Computed values

Formula  Space group  System  Method  Strain normal to the (001) plane [%]
HfO2  P42/nmc  -0.75% biaxial strain in the (001) plane  DFT-PBE  0.336
stannite-type copper manganese tin sulfide  -  +0.75% biaxial strain in the (001) plane  DFT-PBEsol  -1.017